First-principles data

NbTiO4 (Cmmm) by PBEsol (remark: doubtful: the average over energy may be far from the value at the Fermi level itself, and can even change the other way) -> DOS near EF (about ±0.4 eV) 0.468 states/eV per atom
Hf2Se5Te3Zr2 (Pm), free-standing 2D crystal, 1 layer by optB88-vdW (remark: doubtful) -> electron work function 5.06 eV